Simulation summary

crystal & system & functional & remark & position of the +1/0 level above the valence-band top of orthorhombic Hf$_{0.5}$Zr$_{0.5}$O$_{2}$ [eV] & position of the 0/-1 level above the valence-band top of orthorhombic Hf$_{0.5}$Zr$_{0.5}$O$_{2}$ [eV] \\
\hline
O vacancy with added H and F near the interface of orthorhombic Hf0.5Zr0.5O2(100) on amorphous SiO2 & 0.7 Å into the orthorhombic Hf0.5Zr0.5O2 from interface 1 & HISS & one site in one model; a metastable level in HSE06; its depth differs with its charge; the same calculation in HSE06 missed its lab check & 3.90 & 5.90 \\